PBE run on cubic Eu3FeO [Pm-3m, No. 221], -3% biaxial strain in the (110) plane, other dimensions held finished: highest spin magnetic moment among all atomic sites = 6.526 μB, E_strain = 10.13 meV per atom, average in-plane stress (tensile positive) = -3.971 GPa
LDA run on monoclinic MoCrGe2S2 [P2/m, No. 10] (remark: not the ground state; doubtful: it includes the strain energy of another functional's geometry) finished: E_f = -0.2 eV atom⁻¹